tetragonal CuPd3 in I4/mmm by OFR2 => density of states within about 0.2 eV of the Fermi level 1.326 states/eV per atom, mean Fermi velocity 2.469 10⁵ m/s
rhombohedral Mo2Ru4AgAl in R-3m by TM => density of states within about 0.2 eV of the Fermi level 0.324 states/eV per atom
B2 ruthenium aluminide, (110)-plane biaxial strain: -1% by vdW-DF-cx => density of states within about 0.2 eV of the Fermi level 0.788 states/eV per atom, mean Fermi velocity 5.583 10⁵ m/s, energy relative to the unstrained cell 3.378 meV/atom, mean in-plane stress, positive in tension -4.218 GPa
tetragonal Ti2WPd in P4/mmm by r²SCAN => density of states within about 0.2 eV of the Fermi level 0.671 states/eV per atom, mean Fermi velocity 3.823 10⁵ m/s, Drude plasma energy (mean over directions) 4.648 eV, Drude plasma energy (in the basal plane) 5.107 eV, Drude plasma energy (along c) 3.554 eV, resistivity times mean free path, ρλ (mean over directions) 11.06 10⁻¹⁶ Ω m²
YAuAgMg in F-43m by r²SCAN => density of states within about 0.2 eV of the Fermi level 0.585 states/eV per atom, mean Fermi velocity 6.297 10⁵ m/s, Drude plasma energy (mean over directions) 5.746 eV, resistivity times mean free path, ρλ (mean over directions) 10.69 10⁻¹⁶ Ω m²
orthorhombic ordered Fe2Ga0.5Al0.5Sn in Pmmm by PBEsol+SOC => density of states within about 0.2 eV of the Fermi level 0.928 states/eV per atom, largest spin moment on one atom 0.373 μB, largest orbital moment on one atom, in size 0.023 μB
monoclinic tungsten diarsenide in C2/m, +1% axial strain in the [010] direction by HSE => density of states within about 0.2 eV of the Fermi level 0.230 states/eV per atom, energy relative to the unstrained cell 1.191 meV/atom, uniaxial stress, positive in tension 2.136 GPa
AlB2-type HfB2 in P6/mmm, -3% uniaxial strain along [11-20] by r²SCAN => density of states within about 0.2 eV of the Fermi level 0.088 states/eV per atom, energy relative to the unstrained cell 17.34 meV/atom, uniaxial stress, positive in tension -19.21 GPa
cubic ScAgCuAl in F-43m by LDA => density of states within about 0.2 eV of the Fermi level 0.395 states/eV per atom, mean Fermi velocity 5.749 10⁵ m/s
TaTiSi2C4 in P3m1 by HSE => density of states within about 0.2 eV of the Fermi level 0.222 states/eV per atom
cubic HfPd2Sn in Fm-3m, with the lattice vectors of LiPd2Sn by r²SCAN => density of states within about 0.2 eV of the Fermi level 0.346 states/eV per atom, mean Fermi velocity 5.673 10⁵ m/s
Cr3Si-type V3Pt, (001)-plane biaxial strain: +0.8% by LDA => density of states within about 0.2 eV of the Fermi level 1.410 states/eV per atom, energy relative to the unstrained cell 2.498 meV/atom, mean in-plane stress, positive in tension 3.803 GPa
ZrAuAl5 in P4/mmm by r2SCAN-L => density of states within about 0.2 eV of the Fermi level 0.405 states/eV per atom
monoclinic SnSi4Ge2C in Pm, under biaxial strain of +2% in the (001) plane, other dimensions fixed by GGA-PBEsol => density of states within about 0.2 eV of the Fermi level 0.132 states/eV per atom, energy relative to the unstrained cell 9.199 meV/atom, mean in-plane stress, positive in tension 3.741 GPa
rutile CrO2 in P42/mnm by r²SCAN (remark: not the ground state) => density of states within about 0.2 eV of the Fermi level 0.375 states/eV per atom, largest spin moment on one atom 1.826 μB
In4NPAs2 in R3m, +2% uniaxial strain along [1-100] by GGA-PBEsol => density of states within about 0.2 eV of the Fermi level 0.094 states/eV per atom, energy relative to the unstrained cell 1.847 meV/atom, uniaxial stress, positive in tension 1.268 GPa
tetragonal AgNiZn2 in P4/mmm by HSE03 => density of states within about 0.2 eV of the Fermi level 0.381 states/eV per atom, mean Fermi velocity 7.885 10⁵ m/s
hexagonal Mo4ZnGeC2 in P-6m2 by HSE => density of states within about 0.2 eV of the Fermi level 0.375 states/eV per atom
BaZnSi3 in I-4m2 by LDA => density of states within about 0.2 eV of the Fermi level 0.358 states/eV per atom
VRh in Cmmm, +4.5% biaxial strain in the (100) plane, other dimensions held by HISS => density of states within about 0.2 eV of the Fermi level 0.295 states/eV per atom, mean Fermi velocity 2.454 10⁵ m/s, energy relative to the unstrained cell 94.59 meV/atom, mean in-plane stress, positive in tension 22.82 GPa
HfPt2Ag in I4/mmm by HSE => density of states within about 0.2 eV of the Fermi level 0.274 states/eV per atom, mean Fermi velocity 7.478 10⁵ m/s, shear modulus (Hill average) 87.51 GPa, Young's modulus (Hill average) 229.4 GPa, elastic constant C11 266.9 GPa, elastic constant C12 156.2 GPa
CoPdCu2N in P4/mmm, -4.5% biaxial strain in the (001) plane by r²SCAN (remark: doubtful) => density of states within about 0.2 eV of the Fermi level 0.409 states/eV per atom, spin polarisation near the Fermi level -68.65 %, mean in-plane stress, positive in tension -15.24 GPa
tetragonal Zr2RuIn in P4/mmm by LDA => density of states within about 0.2 eV of the Fermi level 0.881 states/eV per atom, mean Fermi velocity 2.728 10⁵ m/s
tetragonal CaIrPtSi2 in I-4m2 by HSE => density of states within about 0.2 eV of the Fermi level 0.231 states/eV per atom, shear modulus (Hill average) 99.92 GPa, Young's modulus (Hill average) 246.5 GPa, elastic constant C11 278.4 GPa, elastic constant C12 116.9 GPa, elastic constant C13 86.87 GPa
tetragonal TiCuAl4 in P4/mmm by GGA-PBEsol => density of states within about 0.2 eV of the Fermi level 0.615 states/eV per atom, Drude plasma energy (mean over directions) 4.875 eV, Drude plasma energy (in the basal plane) 5.157 eV, Drude plasma energy (along c) 4.254 eV, resistivity times mean free path, ρλ (mean over directions) 11.81 10⁻¹⁶ Ω m², resistivity times mean free path, ρλ (in the basal plane) 10.64 10⁻¹⁶ Ω m²
hexagonal vanadium diselenide in P63/mmc, with the lattice vectors of VS2 by r2SCAN-L => density of states within about 0.2 eV of the Fermi level 0.269 states/eV per atom, spin polarisation near the Fermi level -21.51 %, largest spin moment on one atom 0.868 μB
trigonal Ti2NbAl3 in P-3m1 by HSE => density of states within about 0.2 eV of the Fermi level 0.444 states/eV per atom
orthorhombic distrontium cuprate in Immm, (010)-plane biaxial strain: +2% by r²SCAN => density of states within about 0.2 eV of the Fermi level 0.121 states/eV per atom, energy relative to the unstrained cell 7.006 meV/atom, mean in-plane stress, positive in tension 3.741 GPa
CuAs in P-3m1 by LDA => density of states within about 0.2 eV of the Fermi level 0.379 states/eV per atom, mean Fermi velocity 7.480 10⁵ m/s
ZrSi2-type hafnium digermanide by HSE03+SOC => density of states within about 0.2 eV of the Fermi level 0.267 states/eV per atom
orthorhombic copper germanium telluride in Imm2 by LDA => density of states within about 0.2 eV of the Fermi level 0.183 states/eV per atom
HfRhP in P-62m, on the lattice of TaRhP by revTPSS => density of states within about 0.2 eV of the Fermi level 0.503 states/eV per atom